Calculations on a surface Cu atom (bonded to 9 Cu, and to C of the adsorbate; 0.1 Å above the adsorbate-free surface's top heavy atom; one of 3 alike) beside intact adsorbed CF on bare Cu(111) (coverage 1.14 per nm²) with RPBE ΔSCF on r²SCAN+rVV10 geometries (remark: its lab check passed, but had no case like this) yield a core-level Cu 2p3/2 binding energy (from the Fermi level, calibrated to one measured line) of 933.00 eV and a core-level Cu 2p3/2 binding-energy shift (relative to the substrate's own line) of 0.19 eV.